DFT results

crystal & space group & system & expt. & method & remark & result \\
\hline
HfPbSi2O8 & I-4m2 & - & - & DFT-PBEsol & doubtful: it includes the strain energy of another functional's geometry & formation energy -2.47 eV per atom \\
ScNbSe2Te2 & - & two-dimensional crystal & - & DFT-PBEsol & doubtful: it includes the strain energy of another functional's geometry & formation energy -0.83 eV per atom \\
ordered Sr0.5Ca0.5O & P4/mmm & - & - & PET-OMat-S (machine-learned potential) & - & elastic constant C44 62.05 GPa; Poisson's ratio (Hill average) 0.224; longitudinal speed of sound in a polycrystal 6.512 km/s; transverse speed of sound in a polycrystal 3.883 km/s; elastic Debye temperature 507.7 K \\
ordered In0.25Al0.75P & R3m & - & - & PET-OMAD-S (machine-learned potential) & - & volume 21.6 Å³ per atom \\
NbO2 & R3m & at 8 GPa & NbO2 (I41/a) at ambient pressure: band gap = 0.88 eV & PBE+D3(BJ) & - & calculated band gap 0.00 eV \\
PbSi3 & R3m & - & - & SCAN & - & calculated band gap 0.00 eV \\
PbBeS2 & P3m1 & - & - & DFT (r2SCAN) & - & calculated band gap 1.03 eV \\
MgPtAgGa & F-43m & at 8 GPa & - & DFT-PBE & - & density of states within about 0.2 eV of the Fermi level 0.306 states/eV per atom; mean Fermi velocity 10.57 10⁵ m/s \\